{"formula": "beta-Si₃N₄", "sg": "P6₃/m, no. 176", "case": "substitutional Se on the N site (Se(N)), charge +2, spin 1/2, on the N site with 3 Si at a mean 1.73 Å, about C3h symmetry, nucleus: Si with 4 N at 1.72 to 1.74 Å, 4.4 Å from the atom with the most spin, mean of 6 alike", "xc": "DD-PBE0 on HSE06 geometries", "remark": "the isotropic part lacks core polarization", "²⁹Si a_iso [MHz]": 0.49, "anisotropic ²⁹Si hyperfine constant b (A∥ = a + 2b) [MHz]": -0.13}